Calculated properties

r2SCAN on HSE06 geometries gives a nitrogen–boron divacancy in hexagonal boron nitride (at the measured lattice, charge -1, spin 1/2, about C2v symmetry, nucleus: B with 3 N at 1.40 to 1.50 Å, 1.4 Å from the atom with the most spin, mean of 2 alike) a quadrupole coupling eQVzz/h of ¹¹B of 3.45 MHz and a net spin on the atom (in its Voronoi cell) of 0.011 electrons.